Computed values

Formula, Symmetry, Case, Functional, Remark, Surface energy [J/m2]
tetragonal Rh5Zn4Si (101), "P4/mmm, No. 123", film 8.7 angstroms in thickness, hybrid DFT (HSE06), doubtful: it includes the strain energy of another functional's geometry, 2.1
monoclinic Sc2Te (100), "C2/m, No. 12", film 7.5 angstroms in thickness, DFT (r2SCAN), doubtful: it includes the strain energy of another functional's geometry, 0.6
Mg4RhPd2Au, R-3m, "(11-20) surface, 4.5 Å film", hybrid DFT (HSE06), doubtful: it includes the strain energy of another functional's geometry, 1.1
orthorhombic PtAg2Cu3 (110), "Pmmm, No. 47", film 8.8 angstroms in thickness, hybrid DFT (HSE06), doubtful: it includes the strain energy of another functional's geometry, 1.0